First-principles data

Task: estimate the the Bethe-Salpeter equation for an X-ray absorption spectrum (on r²SCAN's bands) result for Be₂ClF₇ (space group No. 9).
Answer: BSE absorption cross-section at the first Cl K-edge peak 1.33 Mb